DFT results

When a freestanding sheet of Ge2SeTe (2L, parallel, top-layer Se over bottom-layer Ge) is calculated with LDA, the binding energy per unit area between the two layers is 0.127 J m-2. When cubic CaSiO3 perovskite (Pm-3m, no. 221) is calculated with HSE06, the heat of formation is -2.91 eV atom⁻¹. Experimentally, CaSiO3 (phase not stated) has a formation enthalpy of -378 kcal/mol (298 K). When SrNiS3 (P63/mmc) is calculated with HSE06 (remark: doubtful), the theoretical E_gap is 0.37 eV. When Al2SeS (Cmmm, no. 65) ((1+1) SL) is calculated with rSCAN, the theoretical E_gap is 0.71 eV. When a sheet of PbAt2 is calculated with HSE06, the theoretical E_gap is 2.69 eV. We ran mBEEF on Ba2Ca2Mg3Cd (Cmm2) (2 + 2 superlattice) and found that its electronic DOS in a window of about ±0.4 eV centered on the Fermi energy is 0.854 states/eV per atom. When NiSnBi2 (P3m1) is calculated with r²SCAN, the electronic DOS in a window of about ±0.4 eV centered on the Fermi energy is 0.600 states/eV per atom. We ran WC on B19 TiAu martensite and found that its net spin moment is 0.27 Bohr magnetons per atom. We ran r²SCAN on Cu2PdAuSn2 (I4mm, no. 107) ((1+1) SL) and found that its electronic DOS in a window of about ±0.4 eV centered on the Fermi energy is 0.308 states/eV per atom. When Pt2Cu3Ag3 (R-3m, no. 166) ((1+1) SL) is calculated with PET-OMat-S (machine-learned potential), the VRH shear modulus G is 43.83 GPa, the VRH Young's modulus is 119.0 GPa, the Poisson's ratio (Hill) is 0.357, the polycrystalline longitudinal sound velocity is 3.980 km s⁻¹, the polycrystalline shear wave velocity is 1.875 km s⁻¹ and the Θ_D (elastic) is 254.4 K. We ran RPA@r²SCAN on Cr2Co (Fd-3m) and found that its heat of formation is 0.38 eV atom⁻¹. We ran r²SCAN+SOC on AgLaPdPtAl2 (P2/m, no. 10) ((1+1) SL) and found that its heat of formation is -0.82 eV atom⁻¹.